Calculated properties

[PET-MAD] cubic Mn₂FeSi [F-43m], (1 1 0) surface: adsorption energy of intact N₂ from a machine-learned potential, with geometries optimized by the same potential = -1.45 eV